Simulation summary

## Sr3Al3TaSi2O14 (P321, trigonal), gap: HSE06, wavelength: 470, thickness: 500
an independent-particle absorption spectrum (r²SCAN, shifted to HSE06's gap) results
calculated offset of the absorption edge above Eg: 0.05 eV
n(470 nm): 1.75
birefringence Δn at 470 nm: 0.020

## Ca3AlAs3 (Pnma, orthorhombic)
an independent-particle absorption spectrum (r²SCAN+rVV10, shifted to HSE06's gap) results
calculated offset of the absorption edge above Eg: 0.55 eV
birefringence Δn at 589 nm: 0.016
n(589 nm): 3.40

## Sb3AsS6 (Pmc2_1, orthorhombic)
an independent-particle absorption spectrum (r²SCAN, shifted to HSE06's gap) results
calculated offset of the absorption edge above Eg: 0.20 eV
birefringence Δn at 589 nm: 1.305
n(589 nm): 4.33

## Sr2Cu2CoO2Se2 (I4/mmm), gap: HSE06, wavelength: 193, thickness: 500
an independent-particle absorption spectrum (r²SCAN+rVV10, shifted to HSE06's gap) results
calculated offset of the absorption edge above Eg: 0.09 eV
n(193 nm): 2.43
birefringence Δn at 193 nm: 0.782

## Gd3CuO6 (P-1, triclinic), gap: HSE06, wavelength: 589, thickness: 30
an independent-particle absorption spectrum (r²SCAN+U, shifted to HSE06's gap) results
calculated offset of the absorption edge above Eg: 0.36 eV
n(589 nm): 2.48
birefringence Δn at 589 nm: 0.655

## Ag2Ta4O11 (R-3c, rhombohedral), gap: own, wavelength: 589, thickness: 500
DFT-r2SCAN results
calculated offset of the absorption edge above Eg: 0.32 eV
calculated Kane energy EP of the lowest direct interband transition: 0.00 eV
n(589 nm): 2.31
birefringence Δn at 589 nm: 0.107

## Cd3ZnSe4 (P-43m, cubic), gap: HSE06, wavelength: 193, thickness: 500
an independent-particle absorption spectrum (r²SCAN+rVV10, shifted to HSE06's gap) results
calculated offset of the absorption edge above Eg: 0.02 eV
n(193 nm): 2.25
birefringence Δn at 193 nm: 0.000

## Cu3TaTeS3 (R3m)
an independent-particle absorption spectrum (r²SCAN+rVV10, shifted to HSE06's gap) results
calculated offset of the absorption edge above Eg: 0.62 eV
birefringence Δn at 589 nm: 0.130
n(589 nm): 2.88